We ran HISS on CaAg4Zn2 (I4/mmm) and found that its density of states within about 0.2 eV of the Fermi level is 0.279 states/eV per atom.
When the (110) surface plane of Pd-Ni-Au compound Pd₂NiAu (P4/mmm) (t_film = 3.9 Å) is calculated with GAM, the density of states within about 0.2 eV of the Fermi level is 1.467 states/eV per atom, the spin polarisation near the Fermi level is -78.16 % and the largest spin moment on one atom is 0.997 μB.
When a N substitutional on O (site 3 of 3) in Ru₂O₅ (ruthenium oxide) (C2/c) (site fraction 1/20) is calculated with r2SCAN meta-GGA, the lattice constant a is 12.20 Å, the lattice constant b is 4.680 Å, the lattice constant c is 5.259 Å, the mean distance from the doped site to its 3 nearest neighbours is 1.946 Å and the change in volume per atom is 0.053 %.
We ran MACE-MPA-0 (machine-learned potential) on a neutral Ga-on-Bi antisite defect in BiGaSnTe (bismuth gallium tin telluride) (R3m) (28-atom cell, chemical potentials of the pure elements) (remark: doubtful: it includes the strain energy of another functional's geometry) and found that its formation energy is 0.56 eV.
We ran DFT (PBEsol) on the (10-10) surface of Y3As2Bi (P-3m1) (14.3 Å film) and found that its surface energy is 1.62 J/m².
We ran r²SCAN+rVV10 on Au substituting for Hf in 1T-HfS2 (P-3m1) (1 in 9) and found that its lattice constant a is 3.617 Å, its lattice constant c is 5.893 Å, its mean distance from the doped site to its 6 nearest neighbours is 2.533 Å and its change in volume per atom is -0.281 %.
We ran HSE06 hybrid DFT on a Zr substitutional on Ti (3-fold site) in Ti₃ZnC₂ MAX phase (site fraction 1/24) and found that its density of states within about 0.4 eV of the Fermi level is 0.309 states/eV per atom.
When the (100) surface plane of Li₂BaAs₂ (lithium barium arsenide) (I4/mmm) (t_film = 9.0 Å) is calculated with HSE03, the electron affinity is 2.26 eV.
We ran r²SCAN+rVV10 on an Al substitutional on Mn in Mg₃MnO₄ (magnesium manganese oxide) (Cmmm) (site fraction 1/8) and found that its substitution energy is 0.28 eV.
We ran r2SCAN meta-GGA on the (001) surface plane of Ni₂SeTe₂ (P1̄) (t_film = 5.0 Å) and found that its mean distance to the nearest neighbour is 2.428 Å, its distance between the film's outermost nuclei is 3.570 Å and its shortest distance between two atoms is 2.314 Å.
When TiV₃B₄ (titanium vanadium boride) (Cm) is calculated with r2SCAN meta-GGA, the volume is 9.4 Å³ per atom.
We ran DFT (PBEsol) on Ti2WRu (P4/mmm) and found that its lowest optical phonon at the zone centre (negative if imaginary) is 135.4 cm⁻¹.
When Pt2Au19Cu14 (P-1) (middle pair) is calculated with SOGGA (remark: doubtful: it includes the strain energy of another functional's geometry), the interaction energy of the pair (negative for attraction) is 0.047 eV.
When the Mg-Pd-Al compound Mg₂PdAl (P6₃/mmc) is calculated with DFT (PBEsol), the lowest optical phonon at the zone centre (negative if imaginary) is 86.96 cm⁻¹.
When the (010) surface plane of AgMnO₂ (silver manganese oxide) (C2/m) (t_film = 8.6 Å) is calculated with HSE06 hybrid DFT (remark: not the ground state), the electron affinity is 3.24 eV.
We ran DFT-LDA on a Sn substitutional on Sb in Ba₂SrSb₂ (barium strontium antimonide) (P3̄m1) (site fraction 1/12) and found that its calculated widest gap near the Fermi level is 0.367 eV and its calculated gap between filled and empty levels is 0.000 eV.
When a neutral Y-on-Ga antisite defect in Y₂GaSi₂ (yttrium gallium silicide) (P4/mbm) (30-atom cell, chemical potentials of the pure elements) is calculated with r2SCAN meta-GGA (remark: doubtful), the formation energy is 0.16 eV.
We ran HSE06 hybrid DFT on a Mo substitutional on vanadium in NiVO₄ (nickel vanadium oxide) (Imma) (site fraction 1/6) and found that its calculated widest gap near the Fermi level is 0.668 eV, its calculated gap between filled and empty levels is 0.000 eV, its net spin moment of the cell is 7 μB and its largest spin moment on one atom is 1.423 μB.
When Se substituting for O in BaCuO2 (P4/mmm) (1 in 16) is calculated with BEEF-vdW (remark: doubtful: it includes the strain energy of another functional's geometry), the substitution energy is 2.96 eV.
When a neutral Si interstitial in ScNi2Si (P63/mmc) (32-atom cell) is calculated with r2SCAN meta-GGA, the largest shift of a host atom is 0.448 Å.
When the (100) surface plane of Zr-Ni compound Zr₃Ni (Cmcm) (t_film = 8.0 Å) is calculated with r2SCAN meta-GGA, the density of states within about 0.2 eV of the Fermi level is 1.067 states/eV per atom.
When the (101) surface plane of Fe-Co-Pd compound Fe₂CoPd₃ (P4/mmm) (t_film = 10.3 Å) is calculated with HSE06 hybrid DFT, the calculated band gap is 0.00 eV.
We ran HSE06 hybrid DFT on the (100) surface plane of marcasite-type RuN₂ (t_film = 4.1 Å) (remark: doubtful: it includes the strain energy of another functional's geometry) and found that its surface energy is 2.70 J/m².
When Zr2Ni4GaSb (P-3m1) is calculated with HSE06 hybrid DFT, the calculated band gap is 0.00 eV.
When the (100) surface of MgZn2S2Se (Imm2) (5.8 Å film) is calculated with rev-vdW-DF2 (remark: doubtful: it includes the strain energy of another functional's geometry), the surface energy is 0.60 J/m².
We ran DFT-LDA on the neutral H interstitial in Y-Pt-Cu compound YPt₂Cu (P4/mmm) (periodic cell with 32 atoms) and found that its density of states within about 0.4 eV of the Fermi level is 0.209 states/eV per atom.
When a Cd substitutional on Mn in AlB2-type MnB₂ (site fraction 1/8) is calculated with r2SCAN meta-GGA, the lattice constant a is 3.032 Å, the lattice constant c is 3.192 Å, the mean distance from the doped site to its 12 nearest neighbours is 2.429 Å and the change in volume per atom is 7.513 %.
When an Au substitutional on Co in delafossite PdCoO₂ (R3̄m) (site fraction 1/7) is calculated with DFT (PBEsol), the substitution energy is 5.20 eV.
When a neutral Al-site vacancy (next to 8 Al and 5 Cu) in Ag-Cu-Al compound AgCu₂Al₅ (Cm) (periodic cell with 24 atoms) is calculated with r2SCAN meta-GGA, the mean outward shift of the defect site's first shell of neighbours is -0.034 Å and the largest shift of a host atom is 0.126 Å.
When a Li substitutional on Cu (site 2 of 2) in Ag-Cu compound Ag₅Cu₃ (Pmm2) (site fraction 1/12) is calculated with DFT (PBEsol), the lattice constant a is 2.822 Å, the lattice constant b is 5.685 Å, the lattice constant c is 7.353 Å, the mean distance from the doped site to its 12 nearest neighbours is 2.699 Å and the change in volume per atom is 0.140 %.
When Fe substituting for Ga in In3Ga2As3Sb2 (F222) (1 in 6) is calculated with HSE06 hybrid DFT (remark: doubtful: it includes the strain energy of another functional's geometry), the substitution energy is 1.27 eV.
We ran HSE06 hybrid DFT on a (100) surface slab of Co-Cu-Al compound CoCu₂Al₄ (≈12-Å-thick layer with the outermost Al substituted by In, indices in the ordered crystal's lattice basis) and found that its calculated band gap is 0.00 eV.